Calculated properties

When a (11-20)-oriented Fe₂LaSi surface (R-3m) (film thickness 4.0 Å) is calculated with HSE06 (remark: doubtful: it includes the strain energy of another functional's geometry), the surface energy is 1.2 J/m2.
When a (010)-oriented ordered Hg₀.₂Zn₀.₈Se₀.₂Te₀.₈ surface (Cm) (film thickness 6.4 Å) is calculated with HSE06, the surface energy is 0.3 J/m2.
We ran CHGNet 0.3.0 (machine-learned potential) on a (110)-oriented InFe₂Ti surface (P4/mmm) (film thickness 6.4 Å) and found that its surface energy is 1.1 J/m2.
We ran r²SCAN+D3(BJ)-ATM on a (001)-oriented Al₂CuTi₃ surface (P2/m) (film thickness 13.7 Å) and found that its surface energy is 2.1 J/m2.